Computed values

Q: What does hybrid DFT (HSE06) give for CsLiSnBr4Cl2 (C2, monoclinic) (ε_biax = -1% in the (001) plane)?
A: The calculated minimum vertical band gap is 3.473 eV, the energy relative to the unstrained structure is 0.515 meV/atom and the direction-averaged in-plane stress σip (positive for tension) is -0.229 GPa.

Q: What does hybrid DFT (HSE06) give for Ba2MgS3 (Immm, orthorhombic) (remark: doubtful: it includes the strain energy of another functional's geometry)?
A: The formation energy from the elements is -1.9 eV/atom.

Experimentally, Al0.25Ga0.75N (alloy) has an optical gap of 4.2 eV (film, nanostructure, 10 K, approximate absorption edge, waveguide layer in GaN quantum dot heterostructure, photoluminescence excitation).
Q: What does r²SCAN+D3(BJ) give for AlGa3N4 (P-43m)?
A: The calculated energy gap is 2.9 eV.

Q: What does DFT-PBEsol give for Sc2SbS (R3m, rhombohedral)?
A: The atomic volume is 21 Å³/atom.